Simulation summary

Q: What does SOGGA11-X give for ZnHgTe2 in P-4m2?
A: The calculated band gap is 2.6 eV.

Q: What does r²SCAN give for CaCdCu4O6 in Pmm2?
A: The density of states within about 0.4 eV of the Fermi level is 0.282 states/eV per atom, the highest zone-centre vibration of the computed cell is 612.0 cm⁻¹ and the energy of mixing from CaCu2O3 and CdCu2O3 in the Pmmn structure is 1.362 meV/atom.

Task: estimate the LDA result for SnPt2S2TeSe3 in Cm (remark: doubtful: it includes the strain energy of another functional's geometry).
Answer: energy of mixing from SnPt2S2Se4 and SnPt2S2Te4 in the C2/m structure -4.356 meV/atom

Q: What does SCAN0 give for Be3MgTe4 in P-43m?
A: The calculated smallest direct gap is 3.604 eV.

Q: What does PBEsol give for Al4GeSiO10 in Amm2?
A: The lowest optical phonon at the zone centre (negative if imaginary) is 162.4 cm⁻¹, the mean electronic relative permittivity is 3.287 and the long-wavelength refractive index (mean over directions) is 1.813.

Task: estimate the PBEsol result for K2NiF2Br2 in C2/m.
Answer: bulk modulus 26 GPa

Q: What does PBEsol give for Mg3CdO4 in P4/mmm?
A: The energy of formation is -2.3 eV per atom.

Task: estimate the TM result for PtCoSi in F-43m.
Answer: calculated band gap 0.0 eV

Q: What does rVV10 give for BiSeI in P63mc?
A: The lowest optical phonon at the zone centre (negative if imaginary) is 18.85 cm⁻¹.

Task: estimate the rSCAN result for YScN2 in Pmmn (remark: doubtful).
Answer: mean electron mass 0.22 electron masses

Q: What does SevenNet-l3i5 (machine-learned potential) give for NaKSeO4 in I-4?
A: The elastic constant C44 is 3.68 GPa, the Poisson's ratio (Hill average) is 0.392, the longitudinal speed of sound in a polycrystal is 3.668 km/s, the transverse speed of sound in a polycrystal is 1.547 km/s and the elastic Debye temperature is 187.7 K.

Task: estimate the r²SCAN result for Cs3Na3P2 in R-3m.
Answer: mean electron mass 0.20 electron masses

Task: estimate the HSE06 result for SrAl2S4 in I422 ((110)-plane biaxial strain: -0.8%).
Answer: volume 23 Å³ per atom

Q: What does PET-MAD-S 1.6 (machine-learned potential) give for Sr2PdLiN in P4/mmm (remark: without LO-TO splitting)?
A: The top optical phonon is 602 cm⁻¹.

Task: estimate the r²SCAN result for WTa in Fd-3m (in the WMo lattice).
Answer: resistivity at 300 K 5 μΩ cm

Q: What does PBEsol give for Lu2Mn3NiSn4 in C222 (in the Lu2Mn3NiGe4 lattice)?
A: The lowest optical phonon at the zone centre (negative if imaginary) is -59.44 cm⁻¹.

Q: What does PBEsol give for CaIn2O4 in Cmcm?
A: The elastic Debye temperature is 462.3 K.

Q: What does PBEsol give for CdHgZn2S4 in Cm (-0.75% uniaxial deformation along [010]) (remark: without LO-TO splitting)?
A: The top optical phonon is 318 cm⁻¹.

Task: estimate the B1WC result for K2Al2P2S in C2/m.
Answer: calculated smallest direct gap 3.171 eV

Task: estimate the PBEsol result for Li2YAlSeS3 in Pm (in the Li2YScSeS3 lattice).
Answer: lowest optical phonon at the zone centre (negative if imaginary) 76.07 cm⁻¹, mean electronic relative permittivity 6.580 and long-wavelength refractive index (mean over directions) 2.565

Task: estimate the r²SCAN result for ZrNbN2 in Pmmn.
Answer: energy of formation -1.5 eV per atom

Q: What does LDA give for Mg3RhCd2 in P4/mmm?
A: The lowest optical phonon at the zone centre (negative if imaginary) is 73.02 cm⁻¹.

Q: What does HSE06 give for InSn in P-6m2?
A: The density of states within about 0.2 eV of the Fermi level is 0.442 states/eV per atom and the mean Fermi velocity is 12.80 10⁵ m/s.

Task: estimate the PBEsol result for CuScSn in P63mc (in the CuTiSn lattice).
Answer: lowest optical phonon at the zone centre (negative if imaginary) 112.0 cm⁻¹